| crystal | symmetry | system | method | remark | result |
|---|---|---|---|---|---|
| ordered ZnSe0.5S0.5 | R3m | V(Zn), on the 3a site, fractional coordinates 0, 0, 0.49 | DFT-HSE06 | further charges may be stable | transition level above valence band (+2/-1) 0.34 eV; transition level below conduction band (+2/-1) 2.27 eV; transition level above valence band (-1/-2) 0.68 eV; transition level below conduction band (-1/-2) 1.93 eV |
| sodalite-type Mg4P6N12S (100) | - | outermost layer half a plane of P, subsurface 2 Mg, from the bulk band edges | DFT-r2SCAN | - | electron affinity 0.9 eV |